DFT results

Pd5Au (space group C2/m) was studied in DFT (r2SCAN), where its unit-cell parameter a equals 4.829 Å, its length of lattice vector b equals 8.358 Å, its c lattice constant equals 4.838 Å, its mass per unit volume equals 13.15 g/cm^3, its mean nearest-neighbor separation equals 2.778 Å and its lattice parameter β (conventional cell) equals 109.4 degrees.